Calculated properties

MgRuIr2Ga4 (space group R-3m) by r2SCAN meta-GGA -> mean Bader atomic volume of magnesium 5.1 Å3, mean Bader atomic volume of ruthenium 16.1 Å3, mean Bader atomic volume of iridium 22.0 Å3, mean Bader atomic volume of gallium 12.2 Å3